Relaxed structures from a DFT study of the aqueous oxidation of the Si-As bond of SiF3-AsH2 (a cluster model of arsenic-doped silicon) by HO2⁻; 3 further explicit waters, multistep oxidation

They can include metastable forms and fragments. Learned potentials proposed many of the starting structures.

The reactants' complex (1 As, 3 F, 9 H, 5 O and 1 Si atoms, charge -1, singlet), relaxed in B3LYP-D4 in a continuum of water:
19
pbc="F F F"
F 0.581 1.702 3.066
Si 0.103 0.244 2.601
F -0.27 -0.498 3.976
F -1.315 0.466 1.891
As 1.693 -0.857 1.287
O -0.341 0.192 -1.48
O 0.871 -0.273 -2.154
O -1.407 -1.994 -0.485
O -1.84 1.091 -3.444
O 0.511 2.321 -0.184
H 2.631 -0.884 2.491
H 1.057 -2.196 1.65
H 1.448 -0.514 -1.406
H -0.777 -2.315 0.177
H -0.986 -1.152 -0.851
H -2.308 0.32 -3.796
H -1.265 0.725 -2.699
H 0.182 1.503 -0.674
H 1.432 2.118 0.036

The products' complex (1 As, 3 F, 9 H, 5 O and 1 Si atoms, charge -1, singlet), relaxed in B3LYP-D4 in a continuum of water:
19
pbc="F F F"
F -0.285 -1.793 -0.37
Si -0.458 -0.554 -1.539
F -1.096 -1.669 -2.566
F -0.589 0.616 -2.793
As -2.506 1.758 -0.973
O -1.49 0.269 -0.537
O 2.741 0.045 0.78
O 0.973 -1.668 2.09
O 1.206 -0.33 -1.488
O -1.066 0.335 2.213
H -2.969 1.946 0.472
H -1.384 2.787 -0.803
H 2.604 0.964 1.054
H 2.197 -0.058 -0.037
H 0.509 -1.885 1.257
H 1.69 -1.071 1.778
H 1.515 0.336 -2.121
H -1.232 0.306 1.243
H -0.361 -0.333 2.339

An intermediate (1 As, 3 F, 9 H, 5 O and 1 Si atoms, charge -1, singlet), relaxed in B3LYP-D4 in a continuum of water:
19
pbc="F F F"
F -0.581 -2.131 0.367
Si -0.75 -1.6 -1.188
F -2.324 -1.755 -1.642
F -0.414 -3.17 -1.758
As 1.126 -0.801 -2.452
O -2.022 0.307 0.32
O -0.975 0.08 -0.674
O -0.604 -0.227 2.57
O 0.844 2.055 -0.22
O 1.539 1.467 2.343
H 0.699 -1.504 -3.734
H 0.542 0.537 -2.876
H -1.53 0.165 1.176
H 0.188 0.368 2.551
H -0.288 -1.072 2.212
H 1.344 1.748 1.412
H 1.564 1.936 -0.858
H 1.437 2.269 2.878
H 0.205 1.328 -0.427

An intermediate (1 As, 3 F, 9 H, 5 O and 1 Si atoms, charge -1, singlet), relaxed in B3LYP-D4 in a continuum of water:
19
pbc="F F F"
F -1.76 -0.125 1.325
Si -0.888 -1.564 0.798
F -0.115 -3.012 0.336
F -1.658 -2.377 2.01
As -1.946 -1.375 -1.329
O 0.564 1.938 1.505
O -0.815 2.363 1.535
O 0.589 -0.881 1.188
O 2.057 -0.531 -1.152
O 1.209 2.078 -1.08
H -1.686 0.118 -1.48
H -0.716 -1.769 -2.136
H -1.291 1.501 1.456
H 0.563 0.067 1.443
H 1.567 -1.024 -1.829
H 0.4 2.151 -1.609
H 1.603 -0.757 -0.307
H 1.517 1.145 -1.212
H 0.807 2.053 0.538

An intermediate (1 As, 3 F, 9 H, 5 O and 1 Si atoms, charge -1, singlet), relaxed in B3LYP-D4 in a continuum of water:
19
pbc="F F F"
F 1.467 0.075 2.489
Si 1.206 -0.451 0.9
F 2.853 -0.642 0.58
F 1.097 -2.064 1.431
As 1.052 1.883 0.124
O 0.646 -0.909 -0.729
O 0.259 -2.309 -0.977
O -2.452 1.002 -0.025
O -1.175 0.319 -2.318
O -0.749 -0.401 1.424
H 2.427 2.275 0.661
H 1.589 1.686 -1.291
H 0.469 -2.728 -0.116
H -1.384 0.167 0.883
H -2.267 1.943 0.122
H -0.471 -0.126 -1.78
H -1.614 -0.396 -2.802
H -2.085 0.813 -0.928
H -0.866 -0.137 2.351
